| Compound | Space group | System | Functional | Result |
|---|---|---|---|---|
| GeO | No. 29 | H at the O position, 1/16 substitution | r2SCAN+rVV10 | a-axis length 5.104 Å; b-axis lattice constant 5.232 Å; c lattice constant 4.711 Å; mean distance between the dopant and its 3 nearest neighbours 2.030 Å; relative change in volume per atom -0.327 % |
| Mg$_2$Hf$_2$Pt$_3$ | No. 166 | (10-11) face, d$_{slab}$ = 11.7 Å | GGA-PBEsol | D(E) averaged from about 0.2 eV below to about 0.2 eV above E$_F$ 0.444 states/eV per atom |
| BaCaPt$_3$Cu | No. 160 | - | HSE | bulk elastic modulus 103 GPa |
| PbSn$_2$S$_2$Se | No. 36 | (110) face, d$_{slab}$ = 5.7 Å | r²SCAN | surface energy σ 0.07 J/m² |